Computed values

| formula | symmetry | method | remark | result |
|---|---|---|---|---|
| trigonal AlGaRaO4 | P321 | r²SCAN shifted to the HSE06 gap | - | refractive index n (λ → ∞) 1.71; optical dielectric constant 2.94; refractive index at 589 nm 1.74; birefringence in the long-wavelength limit 0.014; refractive-index anisotropy at 589 nm 0.016; Abbe number (ν_d) 49 |
| monoclinic La5BaSb6 | C2/m | r²SCAN+rVV10 | metallic, and in good metals electrons carry most of the heat | K/μ 2.18; longitudinal sound velocity 3.72 km s⁻¹; transverse speed of sound 1.99 km s⁻¹; average sound velocity 2.22 km s⁻¹; Debye characteristic temperature 200 K; glass limit of κ_lat 0.39 W/m·K |
| orthorhombic Ag3Dy2CsTe5 | Cmcm | r²SCAN+rVV10 | - | C11 73.5 GPa; C12 34.8 GPa; C13 17.3 GPa; C22 57.9 GPa; C23 20.9 GPa; C33 73.7 GPa |
| orthorhombic CdH2SeBr2 | Cmc2_1 | r²SCAN+rVV10 shifted to the HSE06 gap | - | direct absorption onset at α = 1 μm⁻¹ 4.09 eV; calculated energy difference ΔE (absorption onset minus band gap) 0.16 eV; direct absorption onset at α = 10 μm⁻¹ 4.85 eV; direct optical absorption coefficient α at λ = 589 nm 0.00 per μm; limiting efficiency of a 0.5-micrometre-thick solar cell based on the direct absorption spectrum 0.0 % |
| tetragonal InIr4La2Ge3 | P-4m2 | r²SCAN | - | reflectivity for light of wavelength 450 nm 44 %; reflectivity for light of wavelength 550 nm 50 %; reflectivity for light of wavelength 633 nm 49 %; reflectivity for light of wavelength 650 nm 49 % |
| tetragonal Ni9Fe2Sb | P4/mmm | r²SCAN | - | principal EFG component V_zz at the Fe site -0.13 ×10²¹ V/m²; asymmetry parameter of the electric field gradient at Fe 0.00; principal EFG component V_zz at the Sb site 6.60 ×10²¹ V/m²; asymmetry parameter of the electric field gradient at Sb 0.00; Sb NQCC (absolute value) 86.6 MHz; highest nuclear quadrupole resonance frequency of antimony 26.0 MHz |
| CaMg2Au2 | I4/mmm | r²SCAN | - | interband imaginary permittivity ε″ at 0.5 eV 43; interband imaginary permittivity ε″ at 0.75 eV 69; interband imaginary permittivity ε″ at 1 eV 32; interband imaginary permittivity ε″ at 1.25 eV 17; interband imaginary permittivity ε″ at 1.5 eV 17; interband imaginary permittivity ε″ at 2 eV 12 |
| monoclinic MnMg4O5 | C2/m | r²SCAN+U | - | K_0 165 GPa |
| monoclinic LuCsP2O7 | P2_1/c | r²SCAN | - | slope of E_g versus pressure 88.1 meV/GPa; calculated band gap volume deformation potential -3.88 eV; calculated change in the smallest direct energy gap per unit volumetric strain -5.25 eV; bulk modulus −V(∂P/∂V) 44.0 GPa |
| monoclinic InPd6Ba2Ge | C2/m | r²SCAN | - | In NQCC (absolute value) 468 MHz; highest nuclear quadrupole resonance frequency of indium 77.9 MHz; principal EFG component V_zz at the Ge site -11.5 ×10²¹ V/m²; asymmetry parameter of the electric field gradient at Ge 0.07; Ge NQCC (absolute value) 54.6 MHz; highest nuclear quadrupole resonance frequency of germanium 9.10 MHz |
| cubic MoTlCs2Cl6 | Fm-3m | r²SCAN+U+rVV10 | - | cell volume per atom 32 Å³/atom |
| cubic Au6MgBa12 | Im-3 | r²SCAN | - | shortest Au–Au bond length 2.95 Å; shortest Ba–Au bond length 3.22 Å; shortest Ba–Mg bond length 4.24 Å |
| Ba2CdF6 | Immm | r²SCAN shifted to the HSE06 gap | - | n_a(589 nm) 1.54; n_b(589 nm) 1.55; refractive index along the c axis at 589 nm 1.55 |
| orthorhombic VOI | Pmmn | r²SCAN+U+rVV10 shifted to the HSE06 gap | - | refractive index n (λ → ∞) 2.33; optical dielectric constant 5.44; refractive index at 589 nm 2.47; birefringence in the long-wavelength limit 0.297; refractive-index anisotropy at 589 nm 0.226; direct absorption onset at α = 1 μm⁻¹ 1.86 eV |
| orthorhombic Cu14PtPd | Amm2 | r²SCAN | - | Fermi-level DOS including spin-orbit effects 0.31 per eV per atom |
| orthorhombic Mo3WB4 | Imm2 | r²SCAN | - | modulus of rigidity 218 GPa; E 538 GPa; Poisson's ratio 0.23; calculated density 10.4 g/cm^3; bulk modulus −V(∂P/∂V) 334 GPa; A^U 0.08 |